Computed values

PBEsol predicts that Hf4Nb4Mo [I4/mmm, #139] (uniaxially strained by +1.2% along [100]) has a density of states N(E) averaged over approximately EF ± 0.2 eV of 1.458 states/eV per atom, an E(ε) − E(0) of 1.132 meV atom⁻¹ and an axial stress under uniaxial loading (tensile positive) of 1.786 GPa.

LDA gives VB3 [R-3m, #166] a density of states N(E) averaged over approximately EF ± 0.2 eV of 0.170 states/eV per atom.

SCAN+rVV10 predicts that PdZnO2 [R-3m, #166] (+3.6% [1-100]/[0001] shear strain) has a density of states N(E) averaged over approximately EF ± 0.2 eV of 0.656 states/eV per atom and a Fermi velocity averaged over the Fermi surface of 3.831 10⁵ m/s.

HSE06+D3(BJ) gives Sn2S3Te [P3m1, #156] (uniaxially strained by +3% along [1-100]) a density of states N(E) averaged over approximately EF ± 0.2 eV of 0.162 states/eV per atom.

r²SCAN gives Zr3Pd4In2 [P-3m1, #164] (P = 3 GPa) a density of states N(E) averaged over approximately EF ± 0.2 eV of 0.491 states/eV per atom.

PBEsol predicts that orthorhombic Cu2GeSe3 [Imm2] (+0.75% uniaxial strain along [010]) has a density of states N(E) averaged over approximately EF ± 0.2 eV of 0.153 states/eV per atom, an E(ε) − E(0) of 0.299 meV atom⁻¹ and an axial stress under uniaxial loading (tensile positive) of 0.638 GPa.

HSE06 gives BiSb2Te4 [R-3m, #166] (remark: doubtful) a density of states N(E) averaged over approximately EF ± 0.2 eV of 0.431 states/eV per atom.

r²SCAN predicts that WMoIrCu [Pmm2, #25] (under uniaxial strain of +2% in the [010] direction, other dimensions fixed) has a density of states N(E) averaged over approximately EF ± 0.2 eV of 0.650 states/eV per atom, a Fermi velocity averaged over the Fermi surface of 4.216 10⁵ m/s, an E(ε) − E(0) of 9.048 meV atom⁻¹ and an axial stress under uniaxial loading (tensile positive) of 9.965 GPa.

HSE06 predicts that Sn2Pb3Si3 [Amm2, #38] has a density of states N(E) averaged over approximately EF ± 0.2 eV of 0.092 states/eV per atom.

PBEsol predicts that CoSn2 [I4/mcm] (+0.8% biaxial strain in the (100) plane) has a density of states N(E) averaged over approximately EF ± 0.2 eV of 0.509 states/eV per atom, an E(ε) − E(0) of 1.779 meV atom⁻¹ and an average of the two in-plane principal stresses (tension taken as positive) of 1.934 GPa.

GAM gives Pt5GeP [P4/mmm, #123] a density of states N(E) averaged over approximately EF ± 0.2 eV of 0.411 states/eV per atom, a Hill shear modulus of 68.80 GPa, a Hill Young's modulus EH of 184.5 GPa, a c11 of 276.0 GPa, a c12 of 213.2 GPa and a c13 of 118.7 GPa.

HSE12s+SOC predicts that Pt4AgPdSi2 [Cm] has a density of states N(E) averaged over approximately EF ± 0.2 eV of 0.279 states/eV per atom.

r²SCAN predicts that ZrNb3CrN5 [Imm2, #44] has a density of states N(E) averaged over approximately EF ± 0.2 eV of 0.411 states/eV per atom, a spin polarization near the Fermi level of 2.09 % and a highest spin moment of any atom of 2.457 μB.

LDA (VWN) gives MgTaRh2 [Fm-3m, #225] a density of states N(E) averaged over approximately EF ± 0.2 eV of 0.774 states/eV per atom and a Fermi velocity averaged over the Fermi surface of 3.066 10⁵ m/s.

r²SCAN+D3(BJ) gives CdGa2SiO6 [P-6m2, #187] a density of states N(E) averaged over approximately EF ± 0.2 eV of 0.059 states/eV per atom.

PBEsol predicts that Pb2CSn [Ama2, #40] has a density of states N(E) averaged over approximately EF ± 0.2 eV of 0.344 states/eV per atom.

PBEsol predicts that Y2Fe2In [Cmmm, #65] (biaxially strained by +0.8% in the (010) plane) has a density of states N(E) averaged over approximately EF ± 0.2 eV of 0.943 states/eV per atom, an E(ε) − E(0) of 1.141 meV atom⁻¹ and an average of the two in-plane principal stresses (tension taken as positive) of 1.169 GPa.

r²SCAN predicts that Cu7Ag2 [P-31m] (+4.5% shear strain between [0001] and [1-100]) has a density of states N(E) averaged over approximately EF ± 0.2 eV of 0.257 states/eV per atom, an E(ε) − E(0) of 3.829 meV atom⁻¹ and a shear stress component of 2.017 GPa.

PBEsol gives Fe2Co3Pt4 [C2/m, #12] a density of states N(E) averaged over approximately EF ± 0.2 eV of 0.923 states/eV per atom, a spin polarization near the Fermi level of -49.87 % and a highest spin moment of any atom of 2.928 μB.

WC predicts that inverse Heusler Mn2CoGe [F-43m, #216] (biaxially strained by -1.5% in the (001) plane) has a density of states N(E) averaged over approximately EF ± 0.2 eV of 0.793 states/eV per atom, a Fermi velocity averaged over the Fermi surface of 1.246 10⁵ m/s, a spin polarization near the Fermi level of 96.78 % and a highest spin moment of any atom of 2.524 μB.

GFN1-xTB (tight binding) gives ZrWS3Se [Pm] (+4.5% uniaxial strain along [001]) (remark: doubtful: it relaxed to a cell whose proportions differ from the given one's by over 8%) a density of states N(E) averaged over approximately EF ± 0.2 eV of 0.854 states/eV per atom, an E(ε) − E(0) of 8.217 meV atom⁻¹ and an axial stress under uniaxial loading (tensile positive) of 2.656 GPa.

MVS predicts that TiTlBr6 [R-3, #148] (cell parameters taken from TiInBr6) has a density of states N(E) averaged over approximately EF ± 0.2 eV of 0.353 states/eV per atom.

HSE06 gives ReSn2S2Se4 [P3m1, #156] a density of states N(E) averaged over approximately EF ± 0.2 eV of 0.173 states/eV per atom.

r²SCAN predicts that LaFeGa3 [I4mm] has a density of states N(E) averaged over approximately EF ± 0.2 eV of 0.469 states/eV per atom, a spin polarization near the Fermi level of -35.11 % and a highest spin moment of any atom of 2.712 μB.

PBEsol predicts that Pt5InGe [P4/mmm, #123] has a density of states N(E) averaged over approximately EF ± 0.2 eV of 0.480 states/eV per atom, a Hill shear modulus of 73.23 GPa, a Hill Young's modulus EH of 197.6 GPa, a c11 of 292.1 GPa, a c12 of 198.5 GPa and a c13 of 172.9 GPa.

LAK gives PuRh3 [Pm-3m, #221] a density of states N(E) averaged over approximately EF ± 0.2 eV of 4.107 states/eV per atom and a Fermi velocity averaged over the Fermi surface of 1.104 10⁵ m/s.

r²SCAN gives MoRuCo [Amm2, #38] (biaxially strained by -0.5% in the (001) plane) a density of states N(E) averaged over approximately EF ± 0.2 eV of 0.902 states/eV per atom, an E(ε) − E(0) of 1.108 meV atom⁻¹ and an average of the two in-plane principal stresses (tension taken as positive) of -2.785 GPa.

r²SCAN predicts that cubic perovskite BaFeO3 has a density of states N(E) averaged over approximately EF ± 0.2 eV of 0.131 states/eV per atom and a highest spin moment of any atom of 3.455 μB.

r²SCAN predicts that Ti3Co2NiSi3 [Cm] (+1.5% biaxial strain in the (001) plane) has a density of states N(E) averaged over approximately EF ± 0.2 eV of 0.631 states/eV per atom, an E(ε) − E(0) of 3.911 meV atom⁻¹ and an average of the two in-plane principal stresses (tension taken as positive) of 2.015 GPa.

PBEsol+SOC predicts that La4IrSeS2 [P2/m, #10] has a density of states N(E) averaged over approximately EF ± 0.2 eV of 0.722 states/eV per atom.

HISS gives PtFePdNi [P2/m, #10] a density of states N(E) averaged over approximately EF ± 0.2 eV of 0.306 states/eV per atom, a spin polarization near the Fermi level of -19.44 % and a highest spin moment of any atom of 3.583 μB.

PBEsol predicts that YSc2SnC [P4/mmm] has a density of states N(E) averaged over approximately EF ± 0.2 eV of 0.481 states/eV per atom, a Hill shear modulus of 78.32 GPa, a Hill Young's modulus EH of 186.6 GPa, a c11 of 221.4 GPa, a c12 of 52.47 GPa and a c13 of 34.68 GPa.